| formula | symmetry | theory | width of hyperbolic range [eV] | mean interband ε2 from 800 to 2500 nm |
|---|---|---|---|---|
| orthorhombic La6CuIn5 | No. 65 | r²SCAN | 0.00 | 35 |
| Sc3Rh2Au | P4/mmm | r²SCAN | 0.00 | 28 |
| 3R-LiTiS2 | No. 166 | r²SCAN | 0.42 | 6.5 |
| trigonal Sc2MgRh3 | No. 164 | r²SCAN | 0.00 | 39 |
| trigonal Ti3AuCN | No. 164 | r²SCAN | 0.00 | 52 |
| Ni2PtSi | I4/mcm | r²SCAN | 0.00 | 44 |
| rhombohedral Ti3Nb3Ir2 | No. 155 | r²SCAN | 0.00 | 58 |
| orthorhombic YPd4As2 | No. 65 | r²SCAN | 0.00 | 31 |
| monoclinic BaCaNi | No. 11 | r²SCAN+rVV10 | 0.00 | 26 |
| SrNiCuIn | R3m | r²SCAN | 0.00 | 12 |
| La2IrAl8 | P4/mmm | r²SCAN | 0.00 | 27 |
| La8AuAl2 | C2/m | r²SCAN | 0.00 | 52 |
| SrIrInSn | R3m | r²SCAN | 0.00 | 18 |
| La2NiCu2 | C2/m | r²SCAN | 0.00 | 45 |
| orthorhombic CuAg2ZnGa | No. 44 | r²SCAN | 0.00 | 33 |
| GaBi | P21/m | r²SCAN+rVV10 | 0.00 | 46 |